- Rb2Pd3Te4 [Fddd]: rVV10 (remark: doubtful: it includes the strain energy of another functional's geometry) formation energy per atom -0.5 eV atom⁻¹
- Mn₂Fe₃Ni₇ intermetallic [Fmmm]: SevenNet-0 (machine-learned potential) formation energy per atom 0.0 eV atom⁻¹
- Cd₂ZnS₂Se [I-4m2]: WC (remark: doubtful: it includes the strain energy of another functional's geometry) formation energy per atom -0.6 eV atom⁻¹
- Cs₂Pt₃S₄ (cesium platinum sulfide) [Fmmm]: r2SCAN (remark: doubtful: it includes the strain energy of another functional's geometry) formation energy per atom -0.9 eV atom⁻¹
- VNbO₄ (vanadium niobium oxide) [P-42₁m]: PBEsol formation energy per atom -2.6 eV atom⁻¹
- BiSbSeTe2 [R3m], sheet, 1 layer: LDA (remark: doubtful: it includes the strain energy of another functional's geometry) formation energy per atom -0.2 eV atom⁻¹
- In₂Ga₂AlP₂As₃ [Cm]: PBEsol formation energy per atom -0.3 eV atom⁻¹
- Ga₆TeSe₃S₂ [Cm]: r²SCAN+rVV10 (remark: doubtful: it includes the strain energy of another functional's geometry) formation energy per atom -0.7 eV atom⁻¹
- ZrTi₂N₃ (zirconium titanium nitride) [Immm]: r2SCAN formation energy per atom -1.9 eV atom⁻¹
- WP₂ (tungsten phosphide) [Cmc2₁]: PBE (remark: doubtful: it includes the strain energy of another functional's geometry) formation energy per atom -0.4 eV atom⁻¹
- SnSiGe2 [Pm]: r2SCAN formation energy per atom 0.1 eV atom⁻¹
- Rb₂Sn₂O₃ (rubidium tin oxide) [R-3m]: SevenNet-0+D3(BJ) (machine-learned potential) formation energy per atom -1.5 eV atom⁻¹
- 2H-WSSe, sheet, thickness 1 layer: LDA (remark: doubtful: it includes the strain energy of another functional's geometry) formation energy per atom -0.8 eV atom⁻¹
- ordered Ga₀.₂Al₀.₈Sb [Imm2]: r2SCAN formation energy per atom -0.3 eV atom⁻¹
- ordered Hf₀.₇₅Zr₀.₂₅N [Pmmm]: r2SCAN formation energy per atom -2.0 eV atom⁻¹
- ZrTaWMoAl12 [Pmm2]: PBE (remark: doubtful: it includes the strain energy of another functional's geometry) formation energy per atom -0.3 eV atom⁻¹
- FeCoPt intermetallic [Imm2]: MACE-MPA-0 (machine-learned potential) formation energy per atom -0.1 eV atom⁻¹
- BaSb₂ (barium antimonide) [C2/m]: PBE formation energy per atom -0.7 eV atom⁻¹
- Ru₃Cu₄Al₃ intermetallic [Pm]: MS2 (remark: doubtful: it includes the strain energy of another functional's geometry) formation energy per atom -0.2 eV atom⁻¹
- PtGa4 [Ccce]: LDA (remark: doubtful: it includes the strain energy of another functional's geometry) formation energy per atom -0.3 eV atom⁻¹
- TiCuAl2 [Imm2]: PET-OMat-S (machine-learned potential) formation energy per atom -0.2 eV atom⁻¹
- Ga2Al3P2As3 [Imm2]: PBE+D3(BJ) (remark: doubtful: it includes the strain energy of another functional's geometry) formation energy per atom -0.4 eV atom⁻¹
- ordered GaP₀.₆As₀.₄ [R3m]: r²SCAN+D4 (remark: doubtful: it includes the strain energy of another functional's geometry) formation energy per atom -0.5 eV atom⁻¹
- SrLi₄CTe [R3m]: PBEsol (remark: doubtful: it includes the strain energy of another functional's geometry) formation energy per atom -0.2 eV atom⁻¹